Computed values

Formula, Theory, Closest W separation at the diffusion saddle point (lowest-barrier hop) [Å], "Adatom height at the transition state of the easiest hop, relative to the clean surface's outermost atom [Å]", Bader charge at the saddle point for the most favorable hop [e], Size of the adatom's Hirshfeld spin moment at the activated state of the easiest hop [μB]
Si_1 on W(211), PBEsol, 2.50, 1.24, -0.27, 0.00